Calculated properties

Within harmonic transition-state theory on optB88-vdW//rev-vdW-DF2, CH2OH* decomposition to HCHO* + H* on the Si termination of C49-TiSi2(021) in the a < c < b cell setting (remark: the same calculation in rev-vdW-DF2 missed its lab check on barriers) is found to have a 200 °C forward rate constant, log10(k/s⁻¹) of 7.4, a 300 °C forward rate constant, log10(k/s⁻¹) of 8.4 and a 400 °C forward rate constant, log10(k/s⁻¹) of 9.1. Within harmonic transition-state theory on r2SCAN+rVV10//rev-vdW-DF2, the surface reaction Rh(CH2CHCH2)3_ads → Rh(CH2CHCH2)2_ads + CH2CHCH2_ads on Rh(111) with an O precoverage of 10.2 × 10¹⁴ atoms/cm² (1.57 nm² cell) (remark: the same calculation in rev-vdW-DF2 missed its lab check on clean surfaces' barriers; the path may rise further; only an estimate, as no saddle converged; the slab's lower magnetic state isn't used; may be too fast, as any rise to the separated fragments isn't counted) is found to have a 200 °C forward rate constant, log10(k/s⁻¹) of 11.0, a 300 °C forward rate constant, log10(k/s⁻¹) of 11.3 and a 400 °C forward rate constant, log10(k/s⁻¹) of 11.5. the SiHOH* fragmentation step giving OH* + SiH* on an Mo(321) slab was studied in harmonic transition-state theory on rev-vdW-DF2 (remark: this method missed its lab check on barriers; further bonds break past the saddle), where its 200 °C forward rate constant, log10(k/s⁻¹) equals 10.3, its 300 °C forward rate constant, log10(k/s⁻¹) equals 10.6, its 400 °C forward rate constant, log10(k/s⁻¹) equals 10.9 and its log10 of the reverse rate constant in s⁻¹ at 300 °C, per site at unit coverages equals 3.9. Within harmonic transition-state theory on r2SCAN+rVV10//rev-vdW-DF2, the reaction Ru(CH2CHCHCH2)(PhEt)* → Ru(CH2CHCHCH)(PhEt)* + H* on Ru(0001) precovered with 3.8 NH per nm² (1.59 nm² cell, PhEt: ethylbenzene) (remark: the same calculation in rev-vdW-DF2 missed its lab check on clean surfaces' barriers; may be too fast, as any rise to the separated fragments isn't counted) is found to have a 200 °C forward rate constant, log10(k/s⁻¹) of 11.3, a 300 °C forward rate constant, log10(k/s⁻¹) of 11.6, a 400 °C forward rate constant, log10(k/s⁻¹) of 11.8 and a base-10 logarithm of the reaction probability per incident gas molecule at 300 °C, if not blocked by the layer of 0.0. Within harmonic transition-state theory on RPBE//rev-vdW-DF2, the reaction Ir(CO)3* + AlH3Cl* → IrH(CO)3* + AlH2Cl* on Ir(111) (remark: a bond is so stretched that an adsorbate may be little more than its pieces; an earlier saddle may be higher) is found to have a 200 °C forward rate constant per site at unit coverages, log10(k/s⁻¹) of 8.8, a 300 °C forward rate constant per site at unit coverages, log10(k/s⁻¹) of 9.5, a 400 °C forward rate constant per site at unit coverages, log10(k/s⁻¹) of 10.1 and a log10 of the reverse rate constant in s⁻¹ at 300 °C, per site at unit coverages of 11.2. Within harmonic transition-state theory on optB88-vdW//rev-vdW-DF2, the reaction MoH2Cp2* + H* → MoH2(Cp)* + CpH* on Si-terminated tetragonal MoSi2(112) (remark: the same calculation in rev-vdW-DF2 missed its lab check on barriers; the path may rise further; only an estimate, as no saddle converged; further bonds break past the saddle) is found to have a 200 °C forward rate constant per site at unit coverages, log10(k/s⁻¹) of -3.9, a 300 °C forward rate constant per site at unit coverages, log10(k/s⁻¹) of -0.8, a 400 °C forward rate constant per site at unit coverages, log10(k/s⁻¹) of 1.4 and a log10 of the reverse rate constant in s⁻¹ at 300 °C, per site at unit coverages of -12.2.